First-principles data

## D019 yttrium trialuminide [P6_3/mmc, No. 194]
r2SCAN results
shear modulus: 45 GPa
Young's modulus: 112 GPa

## monoclinic Cd3GeO5 [P2_1, No. 4]
r2SCAN results
shear modulus: 37 GPa
Young's modulus: 100 GPa

## rhombohedral O12Te3W [R-3c, No. 167]
r2SCAN+rVV10 results
shear modulus: 116 GPa
Young's modulus: 255 GPa

## hexagonal Hf9HgSn2 [P6_3/mmc, No. 194]
r2SCAN results
shear modulus: 51 GPa
Young's modulus: 133 GPa

## rhombohedral ordered Hf0.5Ti0.5C [R-3m, No. 166]
r2SCAN results
shear modulus: 189 GPa
Young's modulus: 452 GPa

## monoclinic B3Be8Li3O16Zn2 [Pc, No. 7]
r2SCAN results
shear modulus: 117 GPa
Young's modulus: 291 GPa

## monoclinic Al5HfNi3Ta3 [Cm, No. 8]
PBEsol results
shear modulus: 111 GPa
Young's modulus: 276 GPa

## orthorhombic Co3La2Si5 [Ibam, No. 72]
r2SCAN results
shear modulus: 73 GPa
Young's modulus: 183 GPa

## trigonal Al5O9W [P-3, No. 147]
r2SCAN results
shear modulus: 165 GPa
Young's modulus: 410 GPa

## Lu2Mo4Ga3C3 [Cmcm]
r2SCAN results
shear modulus: 94 GPa
Young's modulus: 238 GPa

## Pt3Ge2 [Cmcm]
r2SCAN results
shear modulus: 54 GPa
Young's modulus: 149 GPa

## monoclinic ordered In0.8Ga0.2N [P2_1, No. 4]
r2SCAN results
shear modulus: 64 GPa
Young's modulus: 169 GPa

## Hf4Ta2GaC5 [P63/mmc]
r2SCAN results
shear modulus: 171 GPa
Young's modulus: 410 GPa

## hexagonal Ge2SiTi6 [P-62m, No. 189]
r2SCAN results
shear modulus: 84 GPa
Young's modulus: 210 GPa

## hexagonal TeZr8 [P-6m2, No. 187]
r2SCAN results
shear modulus: 39 GPa
Young's modulus: 104 GPa

## In2BrCl [Pmc21]
r2SCAN+rVV10 results
shear modulus: 8 GPa
Young's modulus: 21 GPa